Calculated properties

With rev-vdW-DF2, we obtain for the elementary step N2O* ⟶ N2* + O* on a Ru(0001) surface precovered with 2,4-dimethylpentadienyl (C7H11) at 1.3 nm⁻² (1.59 nm² cell, dmpd: 2,4-dimethylpentadienyl) a N–O distance in the transition state, breaking bond of 1.67 Å, an imaginary frequency of the transition state (magnitude, rigid slab) of 447 cm-1, a total net Bader charge of the adsorbed species in the TS geometry of -1.29 e and an E_ZPE(TS) − E_ZPE(IS) of -0.03 eV.